Computed values

Cs4SnPb3I12 [Pm] by PBE -> ΔE_f -1.2 eV per atom
CdInAlO4 [R3m] by WC (remark: doubtful: it includes the strain energy of another functional's geometry) -> ΔE_f -1.9 eV per atom
ordered Zn0.75Cd0.25Te0.5Se0.5 [Cmm2] by LDA (remark: doubtful: it includes the strain energy of another functional's geometry) -> ΔE_f -0.5 eV per atom
Pd2IrNiSi8 [P2/m] by r2SCAN -> ΔE_f -0.3 eV per atom
VW2Ge6 [C2/m] by r2SCAN -> ΔE_f 0.0 eV per atom
Ta2W3 [Fmmm] by PBE (remark: doubtful: it includes the strain energy of another functional's geometry) -> ΔE_f 0.0 eV per atom
ordered Al0.5Ga0.5As0.5Sb0.5 [Pm] by PBE -> ΔE_f -0.2 eV per atom
ordered MgSn0.5Ge0.5N2 [Pc] by PET-OMat-S+D3(BJ) (machine-learned potential) -> ΔE_f -0.6 eV per atom
MgAg2 [Immm] by PBE+SOC (remark: doubtful: it includes the strain energy of another functional's geometry) -> ΔE_f -0.1 eV per atom
ScSb3Se2Te4 [Pm] by r²SCAN+rVV10 (remark: doubtful: it includes the strain energy of another functional's geometry) -> ΔE_f -0.5 eV per atom
V2CAs [P63/mmc] by SevenNet-0 (machine-learned potential) -> ΔE_f -0.6 eV per atom
IrNiSi2 [Pmc21] by MACE-MPA-0 (machine-learned potential) -> ΔE_f -0.6 eV per atom